First-principles data

r²SCAN gives SrAu$_{10}$Ga$_{2}$ (space group Fmmm, orthorhombic) a principal component of the electric field gradient at the strontium site of 2.78 ×10²¹ V/m², a (V$_{xx}$ − V$_{yy}$)/V$_{zz}$ at the Sr site of 0.51, a magnitude of e²qQ/h at the Sr site of 20.5 MHz, a max. NQR freq. (Sr) of 3.34 MHz, a principal component of the electric field gradient at the gallium site of 2.21 ×10²¹ V/m² and a (V$_{xx}$ − V$_{yy}$)/V$_{zz}$ at the Ga site of 0.33.

r2SCAN+U+rVV10 predicts that MnSn2Cl6 (space group P42/mnm) has a principal component of the electric field gradient at the manganese site of 0.56 ×10²¹ V/m², a (V$_{xx}$ − V$_{yy}$)/V$_{zz}$ at the Mn site of 0.78, a magnitude of e²qQ/h at the Mn site of 4.46 MHz, a max. NQR freq. (Mn) of 1.22 MHz, a principal component of the electric field gradient at the tin site of -2.27 ×10²¹ V/m² and a (V$_{xx}$ − V$_{yy}$)/V$_{zz}$ at the Sn site of 0.44.

r²SCAN gives MgCdCr$_{4}$Se$_{8}$ (space group F-43m, cubic) a principal component of the electric field gradient at the magnesium site of 0.00 ×10²¹ V/m², a principal component of the electric field gradient at the cadmium site of 0.00 ×10²¹ V/m², a principal component of the electric field gradient at the chromium site of -1.03 ×10²¹ V/m², a (V$_{xx}$ − V$_{yy}$)/V$_{zz}$ at the Cr site of 0.00, a magnitude of e²qQ/h at the Cr site of 3.73 MHz and a max. NQR freq. (Cr) of 1.86 MHz.

r²SCAN gives CsZn4(BO3)(PO4)2 (space group P21/m) a principal component of the electric field gradient at the cesium site of -10.5 ×10²¹ V/m², a (V$_{xx}$ − V$_{yy}$)/V$_{zz}$ at the Cs site of 0.92, a magnitude of e²qQ/h at the Cs site of 0.869 MHz, a max. NQR freq. (Cs) of 0.169 MHz, a principal component of the electric field gradient at the boron site of 2.56 ×10²¹ V/m² and a (V$_{xx}$ − V$_{yy}$)/V$_{zz}$ at the B site of 0.02.

r²SCAN predicts that WFeB (space group Pnma) has a principal component of the electric field gradient at the tungsten site of -4.44 ×10²¹ V/m², a (V$_{xx}$ − V$_{yy}$)/V$_{zz}$ at the W site of 0.69, a principal component of the electric field gradient at the iron site of -0.70 ×10²¹ V/m², a (V$_{xx}$ − V$_{yy}$)/V$_{zz}$ at the Fe site of 0.63, a principal component of the electric field gradient at the boron site of -0.19 ×10²¹ V/m² and a (V$_{xx}$ − V$_{yy}$)/V$_{zz}$ at the B site of 0.84.

r2SCAN+rVV10 gives Ag$_{3}$Cl$_{4}$F (space group Cc, monoclinic) a principal component of the electric field gradient at the fluorine site of -10.3 ×10²¹ V/m² and a (V$_{xx}$ − V$_{yy}$)/V$_{zz}$ at the F site of 0.50.

r2SCAN+U gives SrMg$_{14}$VO$_{16}$ (space group Pmmm, orthorhombic) a principal component of the electric field gradient at the strontium site of -13.1 ×10²¹ V/m², a (V$_{xx}$ − V$_{yy}$)/V$_{zz}$ at the Sr site of 0.20, a magnitude of e²qQ/h at the Sr site of 96.8 MHz, a max. NQR freq. (Sr) of 16.1 MHz, a principal component of the electric field gradient at the vanadium site of -7.28 ×10²¹ V/m² and a (V$_{xx}$ − V$_{yy}$)/V$_{zz}$ at the V site of 0.08.

r²SCAN gives CsAsTeO6 (space group P312) a principal component of the electric field gradient at the cesium site of -17.2 ×10²¹ V/m², a (V$_{xx}$ − V$_{yy}$)/V$_{zz}$ at the Cs site of 0.00, a magnitude of e²qQ/h at the Cs site of 1.43 MHz, a max. NQR freq. (Cs) of 0.306 MHz, a principal component of the electric field gradient at the arsenic site of 1.00 ×10²¹ V/m² and a (V$_{xx}$ − V$_{yy}$)/V$_{zz}$ at the As site of 0.00.

r²SCAN gives NbRhPd$_{2}$ (space group P4/mmm, tetragonal) a principal component of the electric field gradient at the niobium site of 1.07 ×10²¹ V/m², a (V$_{xx}$ − V$_{yy}$)/V$_{zz}$ at the Nb site of 0.00, a magnitude of e²qQ/h at the Nb site of 8.30 MHz, a max. NQR freq. (Nb) of 1.38 MHz, a principal component of the electric field gradient at the rhodium site of -7.25 ×10²¹ V/m² and a (V$_{xx}$ − V$_{yy}$)/V$_{zz}$ at the Rh site of 0.00.

r²SCAN gives NiRhSn$_{2}$ (space group Pnnm, orthorhombic) a principal component of the electric field gradient at the nickel site of -4.83 ×10²¹ V/m², a (V$_{xx}$ − V$_{yy}$)/V$_{zz}$ at the Ni site of 0.09, a magnitude of e²qQ/h at the Ni site of 18.9 MHz, a max. NQR freq. (Ni) of 9.48 MHz, a principal component of the electric field gradient at the rhodium site of -7.98 ×10²¹ V/m² and a (V$_{xx}$ − V$_{yy}$)/V$_{zz}$ at the Rh site of 0.49.

r²SCAN gives LaPd2Si2 (space group I4/mmm) a principal component of the electric field gradient at the lanthanum site of 0.02 ×10²¹ V/m², a principal component of the electric field gradient at the silicon site of 1.63 ×10²¹ V/m² and a (V$_{xx}$ − V$_{yy}$)/V$_{zz}$ at the Si site of 0.00.

r²SCAN predicts that SrY$_{2}$Ga$_{6}$ (space group P6/mmm, hexagonal) has a principal component of the electric field gradient at the gallium site of 1.76 ×10²¹ V/m², a (V$_{xx}$ − V$_{yy}$)/V$_{zz}$ at the Ga site of 0.79, a magnitude of e²qQ/h at the Ga site of 7.29 MHz and a max. NQR freq. (Ga) of 4.01 MHz.